Calculations on the (11-20) surface plane of BePdF6 in R-3 (9.6 Å thick) with DFT (LDA) (remark: doubtful: it includes the strain energy of another functional's geometry) yield a surface energy σ of 1.14 J m⁻².
Calculations on the (110) surface of B2 CoAl in Pm-3m (10.1 Å film) with DFT (LDA) (remark: doubtful: it includes the strain energy of another functional's geometry) yield a surface energy σ of 2.55 J m⁻².
With DFT-PBE, we obtain for the (100) surface plane of PdNiGe in P4/nmm (5.5 Å thick) a surface energy σ of 1.46 J m⁻².
Calculations on the (100) surface of KH2N in P42/ncm (12.4 Å film) with DFT (r2SCAN) yield a surface energy σ of 0.14 J m⁻².
With DFT-PBEsol, we obtain for the (010) surface plane of PtCu3 in C2/m (4.1 Å thick) a surface energy σ of 2.08 J m⁻².
Calculations on the (100) surface of PbGeSSe in Pmn21 (8.0 Å film) with DFT-PBE yield a surface energy σ of 0.21 J m⁻².
Calculations on the (001) surface of Mo4GaSe8 in F-43m (5.1 Å film) with DFT-PBEsol yield a surface energy σ of 0.49 J m⁻².
Calculations on the (11-20) surface plane of CoZnAsBr in R3m (7.0 Å thick) with DFT (LDA) yield a surface energy σ of 0.26 J m⁻².